Calculated properties

We ran r²SCAN+rVV10 on the reaction Ca-O + H2 → Ca-H + H-O of one molecule with one Ca-O bond in amorphous CaMgSi2O6 (at one 2.45 Å bond picked for a low product, with the attacked Ca bonded to 5 O, and the leaving O to 1 Si, 1 Mg and 1 Ca at angles of 98° and 137° to the bond) (remark: this method missed its lab check on reaction energies; a learned potential made the glass; other bonds change too; the search is unsure in glasses with a metal) and found that its Gibbs energy of reaction Δ_rG (25 °C, all partial pressures 1 bar) is 1.22 eV, its Gibbs energy of reaction Δ_rG (400 °C, all partial pressures 1 bar) is 1.72 eV and its Gibbs energy of reaction Δ_rG (900 °C, all partial pressures 1 bar) is 2.39 eV.

When the reaction O-Si(NCO)3* + NH3 → O-Si(NCO)2(NH2)* + HNCO (co-reactant's ligand exchange; following O-H* + Si(NCO)4 → O-Si(NCO)3* + HNCO; the grafted Si is bonded to one O of the surface) on α-cristobalite SiO2(101) with 4.9 single silanols per nm² (1.63 nm² cell) is calculated with HSE06-D3(BJ)//r²SCAN+rVV10 (remark: r2SCAN+rVV10 missed its lab check on barriers; other bonds change too; the reference surface relaxed to a lower form), the E_a (from the adsorbed state) is 1.07 eV, the ΔE‡ relative to separated reactants is 0.36 eV, the ΔE‡_rev (adsorbed products → TS) is 0.69 eV and the overall energy barrier including desorption (largest rise from any state to a subsequent one) is 1.07 eV.

When the O_C–Ge_C pair in cubic diamond (C) (charge -1, spin 1/2, about C1 symmetry, nucleus: C with 3 C at 1.48 to 1.49 Å, with the most spin) is calculated with HSE06, the A_iso(¹³C) is 161 MHz, the dipolar ¹³C hyperfine coupling constant T (A∥ = a_iso + 2T) is 73.3 MHz, the atomic spin population (Voronoi partitioning) is 0.617 electrons, the s-projected spin magnetization within the atom's PAW sphere is 0.035 electrons and the PAW-sphere p spin population of the atom is 0.398 electrons.

We ran RPBE on Ti_4/NiAl(110) (clean surface) (no chemical reaction with the support) (remark: the same calculation in r2SCAN+rVV10 missed its lab check) and found that its total energy difference, heaped or upright configuration minus flat-lying configuration is 1.02 eV.

When a parallel bilayer of CdI2-type ZnCl2 on HfS2 in AbC AbC stacking (sites lettered from the bottom, anions in capitals, strained to a common lattice) is calculated with optB86b-vdW (remark: not checked against measurements), the valence-band maximum (VBM) vs. vacuum above the slab is -6.343 eV and the conduction band minimum relative to the top vacuum level is -5.266 eV.

When Sn_Ti at the (011) twin boundary in C54 TiSi2 (areal solute density 1/1.13 nm⁻², indices referred to a cell with a < b < c) is calculated with r²SCAN (remark: not checked against measurements), the E_seg at the most stable segregation site, relative to a substitutional site in bulk TiSi2 (negative if bound) is -0.84 eV.

We ran rev-vdW-DF2//r²SCAN+rVV10 on the reaction Zr(THF)* + 4 F* → ZrF4(THF)(g) at the added Zr atom (originally bonded to 6 F) on β-phase ZrF4(100) with a single added ZrF4 unit (1.54 nm² surface cell) (remark: not checked against measurements) and found that its etch product desorption energy is 1.80 eV.

We ran r²SCAN on an O atom (bonded to 1 In, 1 Ga and 1 Zn; 2.50 Å from the defect) at an O vacancy with one H 3.5 Å away (charge -1; as H on metal; the missing O was bonded to 1 In, 1 Ga and 1 Zn; the metals nearest to the vacant site are Zn at 1.7 Å, In at 1.9 Å, In at 2.4 Å, Zn at 3.3 Å and In at 3.4 Å) in amorphous In-Ga-Zn oxide (In:Ga:Zn = 2:1:2) (remark: not checked against measurements; a learned potential made the glass; it may ionize in a larger cell; metals trap two of the electrons, and in HSE06 such forms are almost never as stable as charge +1; without the cell's charged background, about 0.2 eV higher per unit of positive charge; with the core hole its sign may differ) and found that its initial-state chemical shift of the O 1s binding energy from its mean in the defect-free film is -0.26 eV and its O 1s binding energy shift in the initial-state approximation, relative to the same atom without the defect is -0.05 eV.

We ran LAK on r²SCAN geometries on Be-doped InAlP2 (P-4m2, 1.4×10²¹ cm⁻³, 12.5% of In sites substituted) (ordered-alloy model without spin-orbit coupling, periodic arrangement of neutral dopant atoms, undoped bulk r2SCAN cell dimensions) (remark: the same calculation in HSE06 missed its lab check) and found that its m*_opt (holes) is 0.725 m_e and its unscreened plasma energy ħω_p is 1.61 eV.

When Si on Al's site in alpha-Al2O3 (space group R-3c) (net spin 1 μB at charge 0 and 0 μB at charge -1, in a metastable form at charge 0) is calculated with HSE06 (remark: it has rearranged away from the named sites; one charge is never the lowest (negative U); such values missed their lab check), the lattice relaxation energy in charge state 0, starting from the relaxed structure of charge state -1 is 1.95 eV, the S_HR in charge state 0, from the geometry of charge state -1 is 30, the 1D effective phonon energy ħΩ, charge 0, 0/-1 CCD is 59 meV, the lattice relaxation energy in charge state -1, starting from the relaxed structure of charge state 0 is 2.00 eV, the S_HR in charge state -1, from the geometry of charge state 0 is 27 and the 1D effective phonon energy ħΩ, charge -1, 0/-1 CCD is 69 meV.

We ran r²SCAN+rVV10 on a top Y atom (originally bonded to 5 O) carrying 3 Cl and 2 PMe3 (the surface has 3 H on its O atoms) on bare bixbyite Y2O3(111) (1.94 nm² cell) (remark: a state may be metastable) and found that its net Bader charge on the Y atom is 2.17 e, its total Bader charge on the ligands is -2.40 e, its outward displacement Δz of the yttrium atom is 0.99 Å, its shortest Y–surface bond length is 2.17 Å and its CN of Y to the surface (remaining bonds, excluding ligands) is 3.

We ran G0W0@ωB97X-D3(BJ)//ωB97X-D3(BJ) on gaseous IrF5 (name: iridium pentafluoride) (remark: not checked against measurements) and found that its ionisation energy of occupied level 13, counted from the highest, degenerate levels grouped is 18.1 eV, its ionisation energy of occupied level 14, counted from the highest, degenerate levels grouped is 18.6 eV, its ionisation energy of occupied level 15, counted from the highest, degenerate levels grouped is 18.9 eV, its ionisation energy of occupied level 16, counted from the highest, degenerate levels grouped is 19.4 eV, its ionisation energy of occupied level 17, counted from the highest, degenerate levels grouped is 19.6 eV and its ionisation energy of occupied level 18, counted from the highest, degenerate levels grouped is 20.0 eV.